First-principles data

According to MACE-MPA-0 (machine-learned potential), a (100)-oriented LiCuIn4 surface (I422) (film thickness 13.5 Å) has a surface energy γ of 0.48 J/m2.